Simulation summary

* amorphous In-Ga oxide (In:Ga = 1:5), O atom (bonded to 1 In and 2 Ga; 3.94 Å from the defect) at an O vacancy holding two H (charge +2; as one H on metal and a hydroxyl; the missing O was bonded to 3 Ga; nearest metals Ga at 1.9 Å, Ga at 2.2 Å, Ga at 2.3 Å, In at 3.5 Å and Ga at 3.7 Å): DFT (r2SCAN) (remark: such values missed their lab check; a learned potential made the glass) oxygen-17 quadrupolar coupling C_Q 4.66 MHz, quadrupole asymmetry parameter η 0.10